- Rh$_2$RuCuZr$_8$ in I4/mmm, #139: DFT (PBEsol) polycrystalline longitudinal sound velocity 5.125 km s⁻¹, aggregate shear-wave velocity V$_S$ 2.595 km s⁻¹, elastic-constant Debye temperature T$_D$ 326.7 K
- AuRuNb$_6$ in Pm-3, #200: SevenNet-l3i5 (machine-learned potential) polycrystalline longitudinal sound velocity 5.025 km s⁻¹, aggregate shear-wave velocity V$_S$ 2.090 km s⁻¹, elastic-constant Debye temperature T$_D$ 269.9 K
- Cd$_2$Mg$_4$TeSe$_5$ in P1, #1: DFT (PBEsol) polycrystalline longitudinal sound velocity 3.937 km s⁻¹, aggregate shear-wave velocity V$_S$ 1.823 km s⁻¹, elastic-constant Debye temperature T$_D$ 201.7 K
- ordered Zr$_{0.5}$Ti$_{2.5}$ZnIn$_2$ in I4mm, #107: DFT (PBEsol) polycrystalline longitudinal sound velocity 5.111 km s⁻¹, aggregate shear-wave velocity V$_S$ 2.819 km s⁻¹, elastic-constant Debye temperature T$_D$ 358.7 K
- ordered Sr$_{0.25}$Ca$_{0.75}$O$_2$ in P2, #3: DFT (PBEsol) polycrystalline longitudinal sound velocity 6.401 km s⁻¹, aggregate shear-wave velocity V$_S$ 3.430 km s⁻¹, elastic-constant Debye temperature T$_D$ 485.1 K
- Sc6B2InSn in Fm-3m: DFT-LDA polycrystalline longitudinal sound velocity 6.330 km s⁻¹, aggregate shear-wave velocity V$_S$ 3.887 km s⁻¹, elastic-constant Debye temperature T$_D$ 478.7 K
- BiAgSrBa in F-43m, #216: PET-OMAD-S (machine-learned potential) polycrystalline longitudinal sound velocity 2.854 km s⁻¹, aggregate shear-wave velocity V$_S$ 1.609 km s⁻¹, elastic-constant Debye temperature T$_D$ 165.4 K
- Hf2InB2 in Cmmm: DFT (PBEsol) polycrystalline longitudinal sound velocity 4.581 km s⁻¹, aggregate shear-wave velocity V$_S$ 2.737 km s⁻¹, elastic-constant Debye temperature T$_D$ 370.2 K
- HfZrMoCo in P4mm: DFT (PBEsol) polycrystalline longitudinal sound velocity 4.715 km s⁻¹, aggregate shear-wave velocity V$_S$ 2.228 km s⁻¹, elastic-constant Debye temperature T$_D$ 292.7 K
- BiCdNa in F-43m, #216: MACE-MPA-0 (machine-learned potential) polycrystalline longitudinal sound velocity 2.528 km s⁻¹, aggregate shear-wave velocity V$_S$ 1.276 km s⁻¹, elastic-constant Debye temperature T$_D$ 135.7 K
- InSnIBr2 in C2/m: DFT (PBEsol) polycrystalline longitudinal sound velocity 2.004 km s⁻¹, aggregate shear-wave velocity V$_S$ 1.069 km s⁻¹, elastic-constant Debye temperature T$_D$ 107.2 K
- ordered ZrTa$_{1.5}$Nb$_{1.5}$O$_6$ in P1, #1: DFT (PBEsol) polycrystalline longitudinal sound velocity 5.652 km s⁻¹, aggregate shear-wave velocity V$_S$ 2.977 km s⁻¹, elastic-constant Debye temperature T$_D$ 413.2 K